First-principles data

We ran r2SCAN+rVV10 on Nb adatom on free-standing 1H-WS2 monolayer with a WS_3 vacancy cut from the upper face, one W removed with three of its S neighbours (initial adsorption site, atom arriving from below) and found that its Bader partial charge of niobium is 1.29 e, its atomic moment of niobium by Hirshfeld analysis is 0.03 μ_B, its total spin magnetic moment is 1 μ_B, its r_min(Nb–S) is 2.38 Å and its r_min(Nb–W) is 3.02 Å.

We ran r²SCAN on Nb_Cu at the (111) intrinsic stacking fault in cubic Cu (#225) and found that its QTAIM charge of Nb in the site adjacent to the fault plane is 1.12 e, its shortest interatomic distance from Nb at the site adjacent to the fault plane (closest site) is 2.588 Å, its Bader charge of Nb far from the fault is 1.10 e, its shortest interatomic distance to Nb at a site far from the fault is 2.588 Å and its relaxation volume at a bulk-like site far from the fault plane is 8.2 Å^3.